a freestanding HfO$_{2}$ membrane with ($\bar{1}$11) faces and 6 cation layers, derived from the monoclinic P21/c polymorph (bare, doped with 2 Sc for Hf and 1 O vacancy per 44 Å² cell, dopants in the second cation layer) was studied in r2SCAN on r2SCAN+rVV10 geometries (remark: not checked against measurements), where its solution energy (taking up bixbyite Sc2O3 and giving off monoclinic HfO2) equals 0.686 eV per Sc and its doping-induced change in the vacuum level difference (dopant-side surface minus opposite surface) equals 0.03 eV.